DFT results

amorphous 2:1:1 indium-gallium-zinc oxide, In atom (bonded to 5 O; 3.45 Å from the defect) at an O vacancy with one H 2.9 Å away (charge -1; as H on metal; the missing O was bonded to 2 In, 1 Ga and 1 Zn; the metals nearest to the vacant site are Ga at 1.6 Å, In at 1.9 Å, Zn at 2.3 Å, In at 2.3 Å and Zn at 3.0 Å)
functional: DFT (r2SCAN)
remark: not checked against measurements; a learned potential made the glass; it may ionize in a larger cell; metals trap two of the electrons, and in HSE06 such forms are almost never as stable as charge +1; without the cell's charged background, about 0.2 eV higher per unit of positive charge; with the core hole its sign may differ
initial-state indium 1s core-electron binding energy minus its mean value in the film without defects: -0.04 eV
defect-induced initial-state shift in the In 1s binding energy of the same atom: -0.27 eV

chlorinated monoclinic HfO2(-111), with 9.2 Cl per nm², ligand transfer Cl* + Si(CH3)3(NMe2) → NMe2* + SiCl(CH3)3, which hands NMe2 to a top Hf atom (originally bonded to 4 O and 3 Cl), 1.31 nm² cell
functional: HSE06-D3(BJ)//r2SCAN+rVV10
remark: r2SCAN+rVV10 missed its lab check on barriers; a far lower form of the product probably exists; a higher saddle may lie on the way; includes the strain of a crowded layer
energy barrier of the back reaction from the adsorbed products: 1.32 eV

W replacing Al at the coincident-site interface formed by Al-terminated θ-CuAl$_{2}$(001) and O-terminated α-quartz SiO$_{2}$(0001), ground-state solute site, one solute per 1.08 nm² of interface, lattice-matched at 3:5 surface cells with a 15° twist, SiO$_{2}$ strained by 3.5% and -0.4%
functional: DFT (r2SCAN)
remark: an idealized interface, with no sites tried inside the SiO2; the partner has distorted
solute-to-nearest-Cu distance for the W solute: 2.59 Å
solute-to-nearest-Al distance for the W solute: 2.66 Å
Voronoi cell volume of the W solute: 15.2 Å³

amorphous 1:2:1 indium-gallium-zinc oxide, Ga atom (bonded to 4 O; 2.60 Å from the defect) at an O vacancy with one H 3.3 Å away (charge -1; as H on metal; the missing O was bonded to 2 Ga and 1 Zn; the metals nearest to the vacant site are In at 1.5 Å, Ga at 1.8 Å, Zn at 2.1 Å, In at 3.2 Å and Ga at 3.3 Å)
functional: LAK on r2SCAN geometries
remark: such values missed their lab check; a learned potential made the glass; metals trap two of the electrons, and in HSE06 such forms are almost never as stable as charge +1; the sign means little, as η is near 1
⁷¹Ga quadrupole coupling constant (C_Q): 12.6 MHz

Y$_{2}$O$_{3}$ glass, reaction Y-O + NH3 → Y-NH2 + H-O of one molecule with one Y-O bond, 2.33 Å bond (low-product choice), Y attacked with 7 O neighbours, leaving O with 4 Y neighbours at 103°, 132° and 139° to the bond
functional: PBE0-D3(BJ) on r2SCAN+rVV10 geometries
remark: barely checked against measurements; a learned potential made the glass; other bonds change too; probably about 0.2 eV too low, to judge by coupled cluster on molecules; the search is unsure in glasses with a metal; includes a lasting rearrangement of the glass
ΔE‡ (relative to the separated gas molecule and glass): 0.38 eV

α-cristobalite SiO2(101) with 4.9 single silanols per nm², reaction O-H* + Si(OEt)4 + H2O → O-Si(OEt)3* + EtOH + H2O (first ligand exchange), 1.63 nm² cell
functional: r2SCAN+rVV10
remark: this method missed its lab check on barriers; a higher saddle may lie on the way
transition-state energy above the adsorbed reactants: 1.30 eV
barrier height measured from the separated reactants: -0.85 eV
back-reaction barrier from the surface-bound products: 1.15 eV

β-Si3N4 [P63/m], Hf on Si's site next to interstitial O, charge -1, spin 1/2, about C1 symmetry, nucleus: Si with 4 N at 1.76 to 1.85 Å and 1 O at 1.79 Å, 1.79 Å from the atom with the most spin
functional: r2SCAN on HSE06 geometries
remark: this charge is never the stable one; the isotropic part lacks core polarization
isotropic HFCC of ²⁹Si: 24.7 MHz
A$_{dip}$(²⁹Si) (A∥ = A$_{iso}$ + 2A_dip): -1.09 MHz

wurtzite beryllium oxide, H interstitial defect, N↑ − N↓ equivalent to 0 μB at q = +1 and 1 μB at q = 0, higher-lying local minimum at q = 0
functional: DFT (r2SCAN)
remark: one charge is never the lowest (negative U)
generalized coordinate change ΔQ, charge states +1/0: 2.01 amu^½ Å
max. atomic displacement, +1/0: 0.39 Å

SiHCl$_{2}$ adsorbed on Co/Si-terminated CoSi(100) precovered with 3.2 Me-amd per nm², 1.56 nm² cell, Me-amd: N,N'-dimethylacetamidinate
functional: rev-vdW-DF2
remark: this method missed its lab check on clean surfaces; the layer has a lower arrangement that the search missed
energy of formation from HCl(g), SiH$_{4}$(g) and H$_{2}$(g): -2.15 eV

hexagonal Ru (ruthenium) [P6$_{3}$/mmc], substitutional-interstitial Mn-O pair (Mn on the Ru site), 96-site cell, d$_{pair}$ = 2.81 Å, 3 host neighbors in common, CN(O–Ru) = 4
functional: DFT (r2SCAN)
V$_{rel}$(pair) − ΣV_rel(isolated defects): 0.2 Å³
largest shift in position of any host atom: 0.37 Å
q$_{Bader}$(Mn): 0.69 e
closest Mn-Ru contact: 2.62 Å
distance of the manganese atom from its nominal lattice position: 0.05 Å
q$_{Bader}$(O): -0.96 e

Si$_{4}$O$_{5}$N$_{2}$ glass, reaction Si-N + HCl → Si-Cl + H-N of one molecule with one Si-N bond, minimum encountered when sampling such bonds
functional: PBE0-D3(BJ) on r2SCAN+rVV10 geometries
remark: barely checked against measurements; a learned potential made the glass; probably about 0.2 eV too low, to judge by coupled cluster on molecules; the attacked bond doesn't fully break
ΔE‡ (relative to the separated gas molecule and glass): -0.37 eV

rutile tin dioxide, Au interstitial defect, in the most stable geometry along its diffusion pathway
functional: DFT (PBEsol)
remark: not checked against measurements
ΔV$_{rel}$ (q = +1, E$_{F}$ = E$_{V}$): 17.4 Å³
charge-state +1 relaxation volume, Fermi level pinned to the conduction band edge: 26.0 Å³

HfCl$_{4}$ + PH$_{3}$ → Hf(PH$_{2}$)Cl$_{3}$ + HCl (gas-phase protonolysis)
functional: ωB97X-D3(BJ)
distance between the newly bonded Hf and P atoms in the first product: 2.53 Å
Mayer bond order of the first product's new hafnium–phosphorus bond: 1.11
Hf Hirshfeld charge (first product): 0.61 e
r(H–Cl) for the bond formed in the second product: 1.28 Å
Mayer bond order (MBO) of the newly formed H–Cl bond in the second product: 0.99

zinc blende indium phosphide, defect pair of a H interstitial defect and In-site Be, charge 0, atom: Be with 3 P at 2.15 Å, part of the defect
functional: HSE06 ΔSCF on r2SCAN geometries
remark: such values missed their lab check, which had only other elements; one k-point can split like atoms by about 0.3 eV
Be 1s core-level shift with respect to Be_In in the -1 charge state: 0.70 eV

Mo(110)/bcc-Ta(110) (coincidence interface, interfacial solute: Ru), solute coverage 1 atom per 0.63 nm², 9:8 coincidence cell, 19.5° rotation, Ta strained 1.1% and 1.1%
functional: DFT (r2SCAN)
remark: not checked against measurements; an idealized interface, with no sites tried inside the Ta; an atom of the conductor has entered the other material
energy change on moving the solute from a substitutional site in bulk Mo to the most stable segregation site: -1.31 eV

Ge(100)-(2×1), with one H on each dimer atom, after replacing 0.8 H per nm² by Cl, reaction H(surface) + HCl(g) → Cl(surface) + H2(g), 1.28 nm² cell
functional: HSE06//r2SCAN+rVV10
remark: r2SCAN+rVV10 missed its lab check on metals
mean energy change of the reaction on going from zero to this coverage: -0.52 eV

alpha-alumina, defect pair of Al-site Ca and Al-site Ca, charge -1, spin 1/2, about C1 symmetry, nucleus: O with 2 Al at 1.85 to 1.92 Å and 2 Ca at 2.12 to 2.22 Å, with the most spin
functional: hybrid DFT (HSE06)
¹⁷O HFC principal value A$_{ii}$ (lowest in magnitude): 13.8 MHz
oxygen-17 hyperfine interaction tensor eigenvalue with the middle absolute value: 14.1 MHz
¹⁷O principal hyperfine coupling constant (largest in magnitude): -233 MHz
core-polarization contribution to the ¹⁷O isotropic hyperfine coupling constant: 68.7 MHz

4H-silicon carbide, defect pair of C-site Cl and a C-on-Si antisite, at the h site of C and the k site of Si, spin moment 0 μB in charge state +1 and 1 μB in charge state 0
functional: hybrid DFT (HSE06)
remark: depends on the cell's size; such values missed their lab check
lattice relaxation energy in charge state +1, starting from the relaxed structure of charge state 0: 0.71 eV
Huang–Rhys S of the final charge state +1 after a vertical transition at the geometry of charge state 0: 13
accepting-mode phonon energy ħΩ for charge state +1, along the +1/0 configuration coordinate: 51 meV
lattice relaxation energy in charge state 0, starting from the relaxed structure of charge state +1: 0.50 eV
Huang–Rhys S of the final charge state 0 after a vertical transition at the geometry of charge state +1: 9.7
accepting-mode phonon energy ħΩ for charge state 0, along the +1/0 configuration coordinate: 46 meV

wurtzite aluminum nitride [P6$_{3}$mc], defect pair of interstitial N and Al-site Y, charge +2, spin 1/2, about C1 symmetry, nucleus: N with 1 N at 1.19 Å, 2 Al at 1.96 to 2.00 Å and 1 Y at 2.42 Å, part of the defect, 1.19 Å from the atom with the most spin
functional: hybrid DFT (HSE06)
¹⁴N isotropic hyperfine coupling constant: 1.84 MHz
¹⁴N dipolar HFCC A$_{dip}$ (A∥ = A$_{iso}$ + 2A_dip): 17.0 MHz
¹⁴N quadrupole coupling constant e²qQ/h: 3.39 MHz
η$_{Q}$: 0.44
atomic spin population (Voronoi partitioning): 0.280 electrons
spin-up minus spin-down s occupation in the atom's PAW sphere: 0.004 electrons

Mo(110), with half a layer of O in threefold hollows (2×1), then modified (added Cl: 3.6 per nm²), recoil ejection of Cl from the surface, outward normal impulse on an outermost chlorine atom bound to the surface via 3 molybdenum neighbors, 1.12 nm² simulation cell at 0 K
functional: DFT (r2SCAN)
remark: this method missed its lab check on differences between elements' cohesive energies
E$_{removal}$ (neutral Cl to infinite separation, unrelaxed): 4.07 eV

amorphous Ga-Zn oxide (Ga:Zn = 2:1), O atom (bonded to 2 Ga and 1 Zn; 3.59 Å from the defect) at an O vacancy (charge 0; the missing O was bonded to 2 Ga and 1 Zn; nearest metals Ga at 1.6 Å, Zn at 1.8 Å, Ga at 2.3 Å, Ga at 2.5 Å and Zn at 3.4 Å)
functional: DFT (r2SCAN)
remark: not checked against measurements; a learned potential made the glass; with the core hole its sign may differ
initial-state oxygen 1s core-electron binding energy minus its mean value in the film without defects: 0.01 eV
defect-induced initial-state shift in the O 1s binding energy of the same atom: 0.28 eV

cubic CaF$_{2}$ (calcium fluoride) [Fm$\bar{3}$m], Cr interstitial defect
functional: r2SCAN with HSE06 band edges
remark: a lower state may be missing; less sure for a partly filled d or f shell; the host's gap may be too narrow
(+1/-1) thermodynamic transition level above the valence band edge: 8.22 eV
(+1/-1) thermodynamic transition level below the conduction band edge: 1.22 eV
(-1/-3) thermodynamic transition level above the valence band edge: 8.76 eV
(-1/-3) thermodynamic transition level below the conduction band edge: 0.69 eV

clean In$_{2}$O$_{3}$(111) slab with the bixbyite structure, reaction InCl3* + CO(g) → InCl3(CO)* at a top In atom (originally bonded to 5 O), lateral cell area of 1.78 nm²
functional: HSE06-D3(BJ)//r2SCAN+rVV10
remark: not checked against measurements; a state may be metastable; the last uptake includes an O atom's return to its site
reaction energy of the ligand's uptake: 0.02 eV

substitutional F on the O site in amorphous Ga-Zn-O (Ga:Zn = 1:1), at an O position whose bonds measured 1.85 and 1.89 Å to Ga and 2.12 and 2.25 Å to Zn before the defect was created
functional: HISS
remark: a learned potential made the glass; not checked against measurements; one site in one model
Fermi level, counted upwards from the conduction band minimum, at which the ion takes two electrons and parts into a neutral O vacancy and a distant ion (charge +1): -0.07 eV

the aqueous cleavage of the Ge-Si bond of Ge(SiH3)(OH)2-SiH3 (a cluster model of SiGe) by OH⁻, 1 further explicit water, etchant at 1 mol/L, associative path
functional: r2SCAN-D4/SMD//B3LYP-D4
remark: this method missed its lab check; with so few waters the barrier may be far off; ωB97M-V's barriers for Ge and SiGe are far above those from measured etch rates
maximum Gibbs energy rise from the reactants or any minimum to a later transition state at 25 °C: 69.1 kJ/mol
log10 of the Eyring rate constant per bond (s⁻¹) at 25 °C and 1 M etchant: 0.7

cubic Ni$_{3}$Al (trinickel aluminide) [Pm$\bar{3}$m], interstitial S (S$_{\mathrm{i}}$) diffusion
functional: RPBE on rescaled r2SCAN geometries
remark: not checked against measurements; run without spin, though r2SCAN would give the crystal moments
E$_{m}$ (3D diffusion, without ZPE): 1.61 eV
migration energy E$_{m}$ for three-dimensional diffusion including r2SCAN ZPE: 1.57 eV

bare Co(0001) slab, surface Co atom (bonded to 9 Co, and to C of the adsorbate; 0.1 Å above the adsorbate-free surface's top heavy atom; one of 3 alike) beside intact adsorbed CO, adsorbed at an areal density of 1.19/nm²
functional: r2SCAN+rVV10
lower end of the Co–Co bond-length range: 2.45 Å
d$_{max}$(Co–Co): 2.48 Å
Co–C bond length to the adsorbate: 1.96 Å

beryllium-doped AlSb (F-43m) with a dopant concentration of 2.7×10²⁰ atoms/cm³ (1.56% of the aluminum replaced), neutral dopants in a periodic supercell, lattice constants fixed at the undoped r2SCAN+rVV10 values, without SOC
functional: LAK on r2SCAN geometries
remark: not checked against measurements
conduction valley offset ΔE$_{L}$ from the band edge (undoped host): 0.216 eV
L-valley energy relative to the conduction band edge (doped minus undoped): -0.005 eV
energy separation of the Γ valley from the lowest conduction band minimum in the undoped crystal: 0.706 eV
doping-induced shift of the Γ valley relative to the conduction band edge: -0.008 eV

O-deficient orthorhombic Pca2_1 ZrO$_{2}$ with uncompensated vacancies on 3.12% of the O sites, (001) film, biaxial strain of 0%, Zr$_{32}$O$_{62}$ cell, homogeneous reversal via Pbcm in which oxygen passes through the cation planes
functional: DFT (PBEsol)
remark: the same calculation in r2SCAN+rVV10 missed its lab check; real films switch at far lower fields
intrinsic coercive field from the maximum slope of the switching path, forward: 13.0 MV/cm
E$_{c}$ (intrinsic, max. path slope, backward): 13.1 MV/cm

monoclinic gallium oxide, defect pair of a Ga vacancy defect and Ga-site Ti, lowest-energy structure taken separately for each charge
functional: DFT (r2SCAN)
remark: its two charges lie on unlike sites or axes; not checked against measurements
(0/-2) thermodynamic transition level above the valence band edge: 0.87 eV
pressure coefficient of the (0/-2) transition level relative to the valence band maximum: 20 meV/GPa
pressure coefficient of E$_{C}$ − ε(0/-2): 25 meV/GPa

the gas-phase protolysis PtF6 + HBr → PtBrF5 + HF
functional: transition-state theory with Eckart tunneling on ωB97M-V//ωB97X-D3(BJ)
remark: this method missed its lab check on rates; in ωB97M-V at 300 °C it's limited by collisions, so only an upper bound; overstated, as the saddle lies below the reactants; strong spin-orbit coupling is left out
decadic logarithm of the fraction of reactive collisions in the infinite-pressure limit at 100 °C: 0.0
decadic logarithm of the fraction of reactive collisions in the infinite-pressure limit at 200 °C: 0.0
decadic logarithm of the fraction of reactive collisions in the infinite-pressure limit at 300 °C: 0.0
decadic logarithm of the fraction of reactive collisions in the infinite-pressure limit at 400 °C: 0.0

amorphous In-Ga-Zn oxide (In:Ga:Zn = 2:1:2), Ga atom (bonded to 5 O; 2.95 Å from the defect) at interstitial H (charge -1; as a hydroxyl; nearest metals In at 2.7 Å, Zn at 2.7 Å, Zn at 2.7 Å, Ga at 2.9 Å and Zn at 3.0 Å)
functional: DFT (r2SCAN)
remark: not checked against measurements; a learned potential made the glass; metals trap two of the electrons, and in HSE06 such forms are almost never as stable as charge +1; includes a lasting rearrangement of the glass; without the cell's charged background, about 0.2 eV higher per unit of positive charge; with the core hole its sign may differ
initial-state gallium 1s core-electron binding energy minus its mean value in the film without defects: -0.14 eV
defect-induced initial-state shift in the Ga 1s binding energy of the same atom: 0.00 eV